Task: estimate the CCSD(T)//ωB97X-D3(BJ) result for the gas-phase silylation BCl3 + Si2Cl6 → BCl2SiCl3 + SiCl4 (remark: not checked against measurements).
Answer: activation enthalpy at 298 K (from separated reactants, singlet path) 254.8 kJ/mol